DFT results

With r2SCAN, we obtain for NbAu2Zn in P4/mmm an EFG tensor eigenvalue V_zz for Au of -1.28 ×10²¹ V/m² and an Au-site field-gradient asymmetry parameter of 0.00.
With r2SCAN, we obtain for EuPtGe in P213 an EFG tensor eigenvalue V_zz for Pt of 29.0 ×10²¹ V/m² and a Pt-site field-gradient asymmetry parameter of 0.00.
Calculations on Ta2VPt in P42/mmc with r2SCAN yield an EFG tensor eigenvalue V_zz for V of -0.35 ×10²¹ V/m².
Calculations on Sc2IrAgC in P4/mmm with r2SCAN yield an EFG tensor eigenvalue V_zz for Ir of -59.2 ×10²¹ V/m² and an Ir-site field-gradient asymmetry parameter of 0.00.
Calculations on YMg5Pt in Cmcm with r2SCAN yield an EFG tensor eigenvalue V_zz for Pt of 10.5 ×10²¹ V/m² and a Pt-site field-gradient asymmetry parameter of 0.05.
With r2SCAN, we obtain for KNa2AuO2 in Pnnm an EFG tensor eigenvalue V_zz for Au of -54.9 ×10²¹ V/m², an Au-site field-gradient asymmetry parameter of 0.06, an abs(C_Q) for Au of 726 MHz and a position of the highest-frequency peak in the gold NQR spectrum of 363 MHz.
With r2SCAN+rVV10, we obtain for KOsH2Cl8 in P-1 an EFG tensor eigenvalue V_zz for Os of -6.27 ×10²¹ V/m² and an Os-site field-gradient asymmetry parameter of 0.91.
Calculations on Hg3RuO2F6 in P-3m1 with r2SCAN+rVV10 yield an EFG tensor eigenvalue V_zz for Hg of -49.6 ×10²¹ V/m², a Hg-site field-gradient asymmetry parameter of 0.14, an abs(C_Q) for Hg of 464 MHz and a position of the highest-frequency peak in the mercury NQR spectrum of 233 MHz.
With r2SCAN, we obtain for Ti2AuAl3 in R-3m an EFG tensor eigenvalue V_zz for Au of 7.03 ×10²¹ V/m² and an Au-site field-gradient asymmetry parameter of 0.00.
With r2SCAN, we obtain for Y3IrC4 in Immm an EFG tensor eigenvalue V_zz for Ir of 16.3 ×10²¹ V/m², an Ir-site field-gradient asymmetry parameter of 0.57, an abs(C_Q) for Ir of 321 MHz and a position of the highest-frequency peak in the iridium NQR spectrum of 169 MHz.
With r2SCAN, we obtain for SrPd3AgAu in P-6m2 an EFG tensor eigenvalue V_zz for Au of -25.0 ×10²¹ V/m² and an Au-site field-gradient asymmetry parameter of 0.00.
Calculations on Cr2IrAl2B2 in Cmmm with r2SCAN yield an EFG tensor eigenvalue V_zz for Ir of 1.84 ×10²¹ V/m² and an Ir-site field-gradient asymmetry parameter of 0.67.